{"formula": "diamond cubic Si", "sg": "Fd-3m", "case": "In on Si's site next to interstitial C, charge 0, spin 1/2, about Cs symmetry, nucleus: Si with 1 C at 1.81 Å and 3 Si at 2.33 to 2.39 Å, 1.81 Å from the atom with the most spin", "xc": "r²SCAN on HSE06 geometries", "remark": "sensitive to the k-mesh; rough, as it's sensitive to the k-mesh; the isotropic part lacks core polarization", "isotropic ²⁹Si hyperfine parameter A_iso [MHz]": 25.6, "²⁹Si anisotropic hyperfine parameter b (with A∥ = a + 2b) [MHz]": 1.31}
{"formula": "4H-SiC", "sg": "P6_3mc", "case": "Ti in an interstitial position, 4H polytype, charge +2, spin 1, about C3v symmetry, nucleus: Si with 4 C at 1.78 to 2.05 Å and 1 Ti at 2.22 Å, 2.22 Å from the atom with the most spin, mean of 3 alike", "xc": "DD-PBE0 on HSE06 geometries", "remark": "the isotropic part lacks core polarization", "isotropic ²⁹Si hyperfine parameter A_iso [MHz]": -1.56, "²⁹Si anisotropic hyperfine parameter b (with A∥ = a + 2b) [MHz]": -3.13}